Calculations on Sr2Ir (space group C2/m) with LDA yield an incompressibility of 37 GPa.

Calculations on C6H4S4 (space group P21/c) (at 1.5 GPa) with DD-RSH-CAM yield a calculated min. direct gap of 2.740 eV.

Calculations on AlInTa2O8 (space group Cm) with r2SCAN yield a directional harmonic mean hole mass ⟨1/mh*⟩⁻¹ of 2.856 m0.

Calculations on Ag3BiO4 (space group Fmm2) with mBEEF yield a calculated band gap of 0.0 eV.